First-principles data

Task: estimate the r²SCAN (on a learned potential's structure) result for a Σ3(112) Mo grain boundary co-doped with C at interstitial position 3 and S on the small-volume Mo site (2-fold cell).
Answer: specific resistance 1.102 fΩ m²